Computed values

## FeSi (P63/mmc), NiAs-type starting geometry
DFT-PBE results
net spin moment: 0.43 μB per atom
lab value: FeSi (phase not stated): saturation moment per atom 0.1 μB (5 K, disordered alloy, per Fe atom, magnetisation measurements)

## AlGaO3 (R-3), (0001) biaxial strain, ε = +0.8%
PET-MAD-S 1.6+D3(BJ) (machine-learned potential) results
V/N: 9.1 Å^3/atom

## O6WY2 (Cmce), at the lattice parameters of Bi2WO6
rSCAN results
remark: doubtful
CBM effective mass: 0.45 m_0

## LaY4As5 (R-3m)
DFT (r2SCAN) results
V/N: 25.7 Å^3/atom